amorphous Ga-Zn oxide (Ga:Zn = 5:1), O atom (neighbours Ga at 1.80 Å (which has 4 O), Ga at 1.83 Å (3 O); 2.72 Å from the defect) at an O vacancy holding one H (charge 0; as H on metal; the missing O was bonded to 3 Ga; nearest metals Ga at 1.7 Å, Ga at 1.9 Å, Ga at 2.1 Å, Ga at 3.4 Å and Ga at 3.5 Å) / DFT (r2SCAN) (remark: not checked against measurements; a learned potential made the glass; it may ionize in a larger cell; this form is never the stable one in HSE06) / ¹⁷O isotropic hyperfine coupling constant -130 MHz / smallest-magnitude ¹⁷O A-tensor principal component -115 MHz / intermediate-magnitude principal value of the ¹⁷O hyperfine tensor -115 MHz / largest-magnitude ¹⁷O A-tensor principal component -160 MHz